| compound | space group | system | functional | remark | magnetic moment per atom [μB per atom] |
|---|---|---|---|---|---|
| Fe2Pd6Cu | Fmmm | (100) surface, slab thickness = 3.9 Å | DFT-r2SCAN | - | 1.0 |
| TbAgTe2 | P-42_1m | (100) surface, slab thickness = 3.5 Å | DFT-HSE06 | not the ground state | 1.5 |
| CrIr2Rh | I4/mmm | (100) surface, slab thickness = 5.7 Å | DFT-r2SCAN | - | 0.6 |
| RuFeAl2 | Fm-3m | - | PBEsol+SOC | - | 0.3 |